Computed values

Mg2RhAl3 [R-3m], Au substituting for Rh, 1 in 4 / optB86b-vdW (remark: doubtful) / mean density of states in a window of roughly ±0.4 eV centred on EF 0.351 states/eV per atom
In4As3Sb [P1], neutral As_Sb, 32-atom cell, from the pure elements / DFT-LDA (remark: doubtful: it includes the strain energy of another functional's geometry) / defect formation enthalpy ΔHf -0.13 eV
LaPdCuSn2 [P2_1/m] / r2SCAN meta-GGA / unit-cell parameter a 4.550 Å / length of lattice vector b 4.507 Å / c-axis length 10.79 Å / crystallographic density Dx 8.200 g/cm^3 / avg. NN distance rNN 2.749 Å / lattice parameter β (conventional cell) 91.08 °
ZnInAsSe [R3m], (11-20) surface, 4.2 Å film / DFT (PBEsol) / surface energy σ 0.38 J m⁻²
Sr2Cu3O5 [Cmmm] / DFT (PBEsol) / mean density of states in a window of roughly ±0.4 eV centred on EF 0.271 states/eV per atom
TiMo2Al8 [Cm], Ta_Ti, 1 in 5 / r²SCAN+SOC (remark: doubtful: it includes the strain energy of another functional's geometry) / substitution energy E_sub 0.23 eV
Fe6AlGaSi4 [P6/mmm] / HSE06 hybrid DFT (remark: doubtful: it includes the strain energy of another functional's geometry) / enthalpy of formation -0.04 eV per atom
(110) RhCu8 surface [I4/mmm], 5.4 Å film / PET-MAD-S 1.6 (machine-learned potential) / surface energy σ 1.78 J m⁻²
Ru2CoCuAl2 [P4/mmm] / r2SCAN meta-GGA / cell volume per atom 12.4 Å^3/atom
V4InC2As [P-6m2] / BEEF-vdW / mean density of states in a window of roughly ±0.2 eV centred on EF 0.659 states/eV per atom
Hf5Ge3 [P6_3/mcm], Mo_Ge, 1 in 12 / DFT (PBEsol) / mean density of states in a window of roughly ±0.4 eV centred on EF 0.578 states/eV per atom
(010) Zr2IrP surface [P2_1/m], 7.6 Å film / DFT-LDA (remark: doubtful: it includes the strain energy of another functional's geometry) / surface energy σ 2.27 J m⁻²
NbPdCu4 [F-43m], neutral Vac_Nb, 24-atom cell / HSEsol / mean density of states in a window of roughly ±0.4 eV centred on EF 0.316 states/eV per atom
Sc2BiO [P4/nmm], neutral O vacancy, 32-atom cell / r2SCAN meta-GGA / average outward displacement of the defect's nearest neighbors 0.035 Å / largest host-atom relaxation distance 0.181 Å
(010) Mn5FeCo6 surface [Cmmm], 6.0 Å film / r²SCAN+rVV10 / mean density of states in a window of roughly ±0.2 eV centred on EF 0.527 states/eV per atom / spin polarisation in the vicinity of the Fermi level -25.82 % / highest spin magnetic moment among all atomic sites 3.693 μB
SrAl2S4 [Cccm] / DFT (PBEsol) / calculated largest Eg near the Fermi energy 3.801 eV / calculated energy of the lowest unoccupied state relative to the highest occupied state 3.801 eV
Ru2Co3Ni [P3m1] / PET-OMat-S (machine-learned potential) / modulus of rigidity (Hill average) 111.2 GPa / VRH Young's modulus 284.4 GPa / c11 382.9 GPa / c12 148.9 GPa / c13 120.1 GPa / c33 387.7 GPa
Mo2SnSe6 [Cm] / r²SCAN+rVV10 / mean density of states in a window of roughly ±0.4 eV centred on EF 0.280 states/eV per atom
Ca2CoNiO2 [I-42m] / r2SCAN meta-GGA / mean density of states in a window of roughly ±0.4 eV centred on EF 0.308 states/eV per atom / spin polarisation in the vicinity of the Fermi level -81.85 % / highest spin magnetic moment among all atomic sites 1.191 μB
Rb2MnF5 [P4/mmm], Pb_Mn, 1 in 4 / PBEsol+U / total spin moment ms of the cell 3 μB / highest spin magnetic moment among all atomic sites 3.682 μB
copper diselenide (CuSe2), (10-10)-oriented film, about 10 Å thick / r2SCAN meta-GGA / E_vac − EF 5.22 eV
(11-20) VCu2 surface [P6/mmm], 8.3 Å film / DFT-LDA / E_vac − EF 5.25 eV
BiAs2S4 [P1] / DFT (PBEsol) / calculated largest Eg near the Fermi energy 1.123 eV / calculated energy of the lowest unoccupied state relative to the highest occupied state 1.123 eV
SnGe5Si2 [I-4], In_Sn, 20% In / r2SCAN meta-GGA / unit-cell parameter a 5.723 Å / c-axis length 11.40 Å / mean dopant–neighbour distance over the 4 closest atoms 2.591 Å / ΔV_atom/V_atom -0.029 %